- In7P2As2Sb3 (P1): SCAN calculated energy gap between occupied and unoccupied states 0.000 eV
- Ag2FeGeSe4 (Pm), Al substituting for Ge, 1 in 4: DFT (PBEsol) (remark: doubtful: it relaxed to a cell whose proportions differ from the given one's by over 8%) calculated energy gap between occupied and unoccupied states 0.000 eV